r2SCAN predicts that Ti at the (10-12)[1-210] symmetric tilt grain boundary in hcp Ru (1.46 solute atoms per nm²) (remark: this method missed its lab check) has a solute segregation energy from its most stable site in bulk Ru to the most favourable segregation site (negative for exothermic segregation) of -0.38 eV.